[r2SCAN] (2×1)-reconstructed silicon (100) surface with one chlorine atom bonded to each dimer atom, one impact of a neutral 50 eV Kr atom, incident along the normal, on a line that passes 1.91 Å from Si 1.2 Å below the top and 0.14 Å from Si 2.5 Å below the top, slab at 0 K, at the moment of the greatest force on the projectile (remark: not checked against measurements; one trajectory, not a mean): potential energy with respect to the substrate at rest and the projectile at infinite separation = 17.97 eV
[r2SCAN+rVV10 on r2SCAN geometries] initially bare monoclinic HfO2(-111), after adding 10.7 HF per nm², one impact of a neutral 25 eV Ar atom, incident along the normal, on a line that passes 1.26 Å from H 0.3 Å below the top and 1.79 Å from F 0.2 Å below the top, slab at 0 K, at the moment of the greatest force on the projectile (remark: not checked against measurements; one trajectory, not a mean): potential energy with respect to the substrate at rest and the projectile at infinite separation = 9.37 eV
[PBEsol on r2SCAN geometries] rearranged form of amorphous Si3N4 with F and NH, one impact of a neutral 35 eV Ar atom, incident along the normal, aimed at a point 0.1 Å from the middle of the widest gap between the top atoms, on a line that passes 0.24 Å from H 1.7 Å below the top and 0.37 Å from N 2.5 Å below the top, slab at 0 K, at the moment of the greatest force on the projectile (remark: not checked against measurements; one trajectory, not a mean; a learned potential made the glass): potential energy with respect to the substrate at rest and the projectile at infinite separation = 10.34 eV